Computed values

Compound & Space group & System & Method & Remark & Result \\
\hline
monoclinic HfO2 & P21/c & F on O's site next to a vacancy of O, in its lowest form at each charge & DD-r2SCAN & the pair may not be bound; its two charges lie on unlike sites or axes; not checked against measurements & transition level above valence band (+2/+1) 4.30 eV; pressure coefficient of the transition level's height above the valence band (+2/+1) 3 meV/GPa; pressure coefficient of the transition level's depth below the conduction band (+2/+1) 5 meV/GPa \\
Re_W in free-standing monolayer 2H-WSe$_2$ under 2% biaxial tensile strain & - & - & HSE06 & such values missed their lab check & transition level above valence band (+1/0) 1.08 eV; transition level below conduction band (+1/0) 0.71 eV; transition level relative to the vacuum level (+1/0) -4.48 eV; transition level above valence band (0/-1) 1.88 eV; transition level below conduction band (0/-1) -0.09 eV; transition level relative to the vacuum level (0/-1) -3.68 eV \\
alpha-GeSe & Pnma & interstitial C & DD-RSH-CAM & a lower state may be missing; not converged with the cell's size; a charge may not be stable; this method missed its lab check & transition level above valence band (+1/0) 0.34 eV; transition level below conduction band (+1/0) 0.95 eV \\
cubic boron monophosphide & - & $\mathrm{Ti_{B}}$ center & DD-RSH-CAM & less sure for a partly filled d or f shell; this method missed its lab check & transition level above valence band (+1/0) 1.18 eV; transition level below conduction band (+1/0) 0.77 eV \\
cuprite cuprous oxide & - & copper-site erbium & HSE06 & spin-orbit coupling matters here, and is left out; a less sure level; may be too deep; 4f levels left out & transition level above valence band (+1/0) 1.55 eV; transition level below conduction band (+1/0) 0.48 eV \\
B-tantalum(V) oxide & C2/c & $\mathrm{P_{O}}$ center, on the 8f site with 2 Ta neighbours at a mean 1.92 Å & r2SCAN with HSE06 band edges & the host's gap is unsure; this method missed its lab check & transition level above valence band (+5/+3) 3.08 eV; transition level below conduction band (+5/+3) 1.66 eV; transition level above valence band (+3/-1) 3.62 eV; transition level below conduction band (+3/-1) 1.12 eV \\
4H-SiC & P63mc & P on C's site next to a vacancy of Si, on the hexagonal site of Si and the quasi-cubic site of C, net spin 0 μB at charge -1 and 1 μB at charge -2, in a metastable form at charge -2 & HSE06 & the same atoms are lower as another defect & transition level above valence band (-1/-2) 2.64 eV; transition level below conduction band (-1/-2) 0.50 eV \\
InGaZnO4 & P2/m & vacancy of In next to a vacancy of O, with its cations ordered, on the In site with 6 O neighbours at a mean 2.19 Å and the O site with 3 In + 1 Zn neighbours at a mean 2.12 Å, net spin 1 μB at charge 0 and 0 μB at charge -1 & DD-r2SCAN & - & transition level above valence band (0/-1) 1.79 eV; transition level below conduction band (0/-1) 2.29 eV \\
Ge (germanium) & - & $\mathrm{Bi_{Ge}}$–$\mathrm{V_{Ge}}$ pair, net spin 1 μB at charge 0 and 2 μB at charge -1 & HISS & the spin is unsure; this method missed its lab check & transition level above valence band (0/-1) 0.34 eV; transition level below conduction band (0/-1) 0.72 eV \\
anatase TiO2 & I41/amd & interstitial Pd & r2SCAN with HSE06 band edges & a lower state may be missing; less sure for a partly filled d or f shell; the host's gap is unsure & transition level above valence band (+2/+1) 2.89 eV; transition level below conduction band (+2/+1) 0.75 eV; transition level above valence band (+1/0) 3.22 eV; transition level below conduction band (+1/0) 0.42 eV \\
B4C & Cm & interstitial As & G0W0@r2SCAN + r2SCAN relaxation energies & a lower state may be missing; the host's gap may be too narrow; not converged with the cell's size; not checked against measurements & transition level above valence band (-1/-3) 3.57 eV \\
beta-trisilicon tetranitride & - & $\mathrm{Ba_{Si}}$ center & DD-RSH-CAM & a charge may not be stable & transition level above valence band (-1/-2) 3.02 eV; transition level below conduction band (-1/-2) 3.86 eV \\
B_S defect in a free-standing 1T-SnS$_2$ monolayer & - & - & rev-vdW-DF2 & the same atoms are lower as another defect; such values missed their lab check & transition level above valence band (+2/+1) -0.28 eV; transition level below conduction band (+2/+1) 1.77 eV; transition level relative to the vacuum level (+2/+1) -7.23 eV; transition level above valence band (+1/-1) 1.02 eV; transition level below conduction band (+1/-1) 0.47 eV; transition level relative to the vacuum level (+1/-1) -5.93 eV \\
2H-molybdenum(IV) telluride & P6$_3$/mmc & $\mathrm{P_{i}}$ center & G0W0@r2SCAN + r2SCAN+rVV10 relaxation energies & a lower state may be missing; a charge may not be stable; not converged with the cell's size; not checked against measurements & transition level above valence band (+1/-1) 0.97 eV \\
α-quartz silicon(IV) oxide & - & $\mathrm{O_{i}}$ center, in its lowest form at each charge & HSE06 & not checked against measurements & transition level above valence band (-1/-2) 4.40 eV; pressure coefficient of the transition level's height above the valence band (-1/-2) 119 meV/GPa; pressure coefficient of the transition level's depth below the conduction band (-1/-2) -14 meV/GPa \\
sapphire (aluminium oxide) & - & $\mathrm{C_{i}}$ center & r2SCAN with HSE06 band edges & a lower state may be missing; the host's gap may be too narrow & transition level above valence band (+2/0) 4.56 eV; transition level below conduction band (+2/0) 3.55 eV; transition level above valence band (0/-1) 4.88 eV; transition level below conduction band (0/-1) 3.23 eV; transition level above valence band (-1/-2) 5.61 eV; transition level below conduction band (-1/-2) 2.50 eV \\
AlN (aluminium nitride) & - & $\mathrm{K_{Al}}$ center, in its lowest form at each charge & DD-r2SCAN & not checked against measurements & transition level above valence band (-1/-2) 2.79 eV; pressure coefficient of the transition level's height above the valence band (-1/-2) 8 meV/GPa; pressure coefficient of the transition level's depth below the conduction band (-1/-2) 36 meV/GPa \\
N on O's site in amorphous In-Ga-Zn oxide (In:Ga:Zn = 2:1:2) & - & at an O site originally bonded to Zn at 1.96 Å, In at 2.10 Å, In at 2.18 Å, In at 2.33 Å & HSE06 & a learned potential made the glass; not checked against measurements, and a related check on crystals missed; one site in one model; may include the glass's own relaxation; includes a lasting rearrangement of the glass & transition level above valence band (+1/-1) 2.10 eV \\
intralayer N interstitial in free-standing monolayer WSi$_2$N$_4$ & - & - & rev-vdW-DF2 & the same atoms are lower as another defect; such values missed their lab check & transition level above valence band (+1/0) -0.13 eV; transition level below conduction band (+1/0) 2.21 eV; transition level relative to the vacuum level (+1/0) -5.48 eV; transition level above valence band (0/-1) 0.70 eV; transition level below conduction band (0/-1) 1.38 eV; transition level relative to the vacuum level (0/-1) -4.65 eV \\
Pb$_2$ZrTiO$_6$ (lead zirconate titanate 50/50) & R3m & $\mathrm{Ga_{Pb}}$ center, on the 3a site with 9 O neighbours at a mean 2.77 Å & HSE06 & the host's gap is unsure; not checked against measurements & transition level above valence band (+1/-1) 2.41 eV; transition level below conduction band (+1/-1) 1.52 eV \\
rutile SnO2 & P42/mnm & Co on Sn's site & HSE06 & less sure for a partly filled d or f shell; a charge may not be stable; the carriers may be the host's own; the host's gap may be too narrow; this method missed its lab check & transition level above valence band (+3/0) 0.16 eV; transition level below conduction band (+3/0) 2.70 eV \\
Sb on W's site in free-standing monolayer 2H-WS2 & - & - & rev-vdW-DF2 & such values missed their lab check & transition level above valence band (-1/-2) 2.37 eV; transition level below conduction band (-1/-2) -0.50 eV; transition level relative to the vacuum level (-1/-2) -3.56 eV \\
an extra Sc atom in amorphous Al2O3 & - & mean over cells' lowest sites & HSE06 on r2SCAN geometries & not checked against measurements; a learned potential made the glass; charge or spin leaves the guest in some cells & transition level above valence band (+3/+1) 4.11 eV \\
As$_2$Se$_3$ (arsenic(III) selenide) & C2/m & $\mathrm{Si_{Se}}$ center, on the 4i site with 3 As neighbours at a mean 2.64 Å & HSE06 & this method missed its lab check & transition level above valence band (0/-2) 0.50 eV; transition level below conduction band (0/-2) 0.52 eV \\